Calculated properties

When the band of the Si-N stretch of NH2 bonded to Si (3 modes per cell) at the reacting site before the step N-H* + SiPh(OMe)3 → N-SiPh(OMe)2* + MeOH on β-Si3N4(0001) with 6.0 NH2/nm² and 6.0 NH/nm² (1.5 nm² per periodic cell) is calculated with DFT (PBEsol) (remark: not checked against measurements), the IIR per cell (E ⊥ surface) is 54 km/mol.

When the recoil ejection of OH from the surface of rearranged form of amorphous HfO2 with F, then modified (added HF: 0.8 per nm²) (11.13 eV center-of-mass recoil of OH along the outward normal, with its O atom 2.52 Å below the highest atom and 2 O-Hf bonds to the substrate, cell area 1.19 nm², T = 0 K, one trajectory) is calculated with r2SCAN molecular dynamics (remark: a learned potential made the glass), the force on the OH group directed back towards the surface at 50.85 fs is 0.56 eV/Å and the force on the OH group directed back towards the surface at 64.22 fs is 0.31 eV/Å.

When a Zn atom (bonded to 4 O at 1.91 to 2.05 Å) in non-crystalline Ga-Zn oxide of metal composition Ga:Zn = 1:1 (undefected host, quenched structure no. 7) is calculated with HSE06 on r2SCAN geometries (remark: such values missed their lab check; a learned potential made the glass), the electric quadrupole interaction constant C_Q(⁶⁷Zn) is 17.6 MHz.

When S bound to the Ir vacancy in tetragonal iridium oxide (space group P42/mnm) (S adjacent to 3 O) is calculated with PBEsol on rescaled r2SCAN geometries (remark: not checked against measurements), the ZPE-uncorrected E_bind(S_i–vacancy) with attraction taken as positive is 4.70 eV and the energy released when the vacancy captures an interstitial S atom (positive if exothermic, with r²SCAN zero-point correction) is 4.72 eV.

We ran transition-state theory with Eckart tunneling on r2SCAN-D4//ωB97X-D3(BJ) on the reaction Zr(N(CH3)2)4(g) + Si2H6(g) → Zr(N(CH3)2)3(SiH3)(g) + SiH3N(CH3)2(g) (remark: not checked against measurements) and found that its base-10 logarithm of the limiting high-pressure rate constant k∞ in cm³ molecule⁻¹ s⁻¹ at 100 °C is -24.3, its base-10 logarithm of the limiting high-pressure rate constant k∞ in cm³ molecule⁻¹ s⁻¹ at 200 °C is -22.6, its base-10 logarithm of the limiting high-pressure rate constant k∞ in cm³ molecule⁻¹ s⁻¹ at 300 °C is -21.5 and its base-10 logarithm of the limiting high-pressure rate constant k∞ in cm³ molecule⁻¹ s⁻¹ at 400 °C is -20.6.

We ran LAK ΔSCF on r2SCAN geometries on an Al atom (bonded to 4 O at 1.75 to 1.91 Å and 1 F at 1.81 Å; bonded to the added F; 3.0 Å into the amorphous Al2O3 from the electrode's outer plane) at F on O's site (1.8 Å into the amorphous Al2O3 from the electrode's outer plane) in a stack of amorphous Al2O3 between W(110) electrodes with 6.2 more O per nm² (remark: atoms' shifts narrowly missed their lab check; one small model of the interface; the stack has a lower, rebuilt form; includes a wider rearrangement of the stack; atoms move off their sites; the frozen core made Al's shifts 12% off in test molecules) and found that its defect-induced shift in the Al 2p binding energy of the same atom is 0.05 eV.

We ran r2SCAN+rVV10//rev-vdW-DF2 on the conversion of adsorbed O3 to adsorbed O2 plus adsorbed oxygen on Ru(10-15) covered beforehand by 1.2 DMPD per nm² (1.69 nm² cell, dmpd: 2,4-dimethylpentadienyl) (remark: the same calculation in rev-vdW-DF2 missed its lab check on clean surfaces' barriers; no saddle was found on the path) and found that its E_max(proposed path) − E(gas-phase reactant) is -4.39 eV.

When gaseous COF2 (name: carbonyl fluoride) is calculated with binary-encounter-Bethe (BEB) theory on G0W0 levels//ωB97X-D3(BJ) (remark: not checked against measurements), the total electron ionization cross section at 200 eV is 4.69 Å², the total electron ionization cross section at 500 eV is 3.12 Å² and the total electron ionization cross section at 1000 eV is 1.99 Å².

We ran optB88-vdW//rev-vdW-DF2 on the decomposition of adsorbed W(CH3)6 to adsorbed W(CH2)(CH3)5 and adsorbed H on silicon-terminated tetragonal WSi2(112) with 14.5 extra silicon atoms preadsorbed per square nanometer (slab cell with a surface area of 1.24 nm²) (remark: the same calculation in rev-vdW-DF2 missed its lab check on clean surfaces' barriers; the search may have missed a lower arrangement of the layer; a lower path, on which other bonds change too, may exist; the barrier may be too low, as DFT didn't follow the whole path; it binds differently on the clean surface; the clean surface's value is doubtful) and found that its difference in gas-referenced transition-state energy between the covered and clean surfaces (covered − clean) is 1.18 eV.

When interstitial O near the interface of amorphous ZrO2 on amorphous Al2O3 (4.4 Å into the amorphous ZrO2 from interface 2, bonded to 2 O + 1 Zr at charge +2, bonded to 3 Zr at charge -2) is calculated with TASK (remark: one site in one model; a metastable level in HSE06; includes a wider rearrangement of the stack; the defect moves or rebonds away from this site; its depth differs with its charge; the same calculation in HSE06 missed its lab check), the -1/-2 CTL referenced to the VBM of amorphous ZrO2 is 1.03 eV.

When aqueous Si-O scission with the HF/H3O⁺ pair as the etchant (Si(GeH3)3-OH cluster for SiGe) (reactants plus 3 explicit H2O, preformed etchant complex conc. 1 M, associative mechanism) is calculated with PBE0-D3(BJ)/SMD//B3LYP-D4 (remark: this method missed its lab check), the ΔGRC relative to isolated reactants (T = 25 °C) is 13.8 kJ mol⁻¹, the first transition-state free energy with respect to infinitely separated reactants (silicon–fluorine bond formation and hydrogen transfer, 25 °C) is 45.2 kJ mol⁻¹, the Gibbs free energy change for forming the intermediate adduct from the separated reactants at 25 °C is 42.6 kJ mol⁻¹ and the ΔG of the product complex vs. separated reactants (25 °C) is 10.0 kJ mol⁻¹.

When Fe_Al in cubic rhodium aluminide (space group Pm-3m) is calculated with r2SCAN meta-GGA, the q_Bader(Fe) is 0.68 e, the Fe magnetic moment is 3.27 μ_B, the relaxation volume ΔV_rel is 0.3 Å3, the shortest Fe-Rh interatomic distance is 2.59 Å and the shortest Fe-Al interatomic distance is 2.96 Å.

When a 5-atom Mn cluster on Rh(111) (lowest heaped or upright form) is calculated with DFT (PBEsol), the min. d(Mn–Mn), intracluster is 2.31 Å, the minimum distance to surface Rh atoms is 2.42 Å, the net atomic charge summed over the cluster, Bader method is 1.71 e, the ms of the cluster (Hirshfeld, net) is 5.2 μ_B and the E_adh (vs. isolated cluster at its as-adsorbed geometry, positive if bound) is 12.25 eV.

We ran RPBE-D3//r2SCAN+rVV10 on EtOH adsorbed on bare zinc-blende ZnS(110) (molecularly adsorbed at 0.82 per nm²) (remark: the same calculation in r2SCAN+rVV10 missed its lab check) and found that its adsorption energy, defined as E(adsorbate/surface) − E(surface) − E(free adsorbate) is -0.88 eV.

We ran harmonic transition-state theory on r2SCAN+rVV10//rev-vdW-DF2 on the dissociation of adsorbed RhF6 into adsorbed RhF5 and adsorbed F on the Si-terminated (011) surface of MnP-type RhSi (b < a < c setting) precovered with 12.6 H per nm² (slab cell with a surface area of 1.58 nm²) (remark: the same calculation in rev-vdW-DF2 missed its lab check on clean surfaces' barriers; it may split as it lands; may be too fast, as any rise to the separated fragments isn't counted) and found that its log10(k1/s⁻¹), forward step, T = 200 °C is 10.6, its log10(k1/s⁻¹), forward step, T = 300 °C is 11.0 and its log10(k1/s⁻¹), forward step, T = 400 °C is 11.2.

When the reaction Br* + H* → HBr(g) (recombinative desorption) at facing atoms of two dimer rows (Si-Br and Ge-H) on otherwise pristine Si(001)(2×1) (A_cell = 2.36 nm²) is calculated with r2SCAN+rVV10 (remark: a state with two lone dangling bonds may have a lower, spin-polarized form; its k-points omit Γ, so the gap may be too wide), the post-reaction HOMO level of the slab relative to E_vac (any gaseous by-product removed) is -5.34 eV and the lowest unoccupied orbital energy of the slab on the vacuum scale after the step, once any gaseous product has left is -4.75 eV.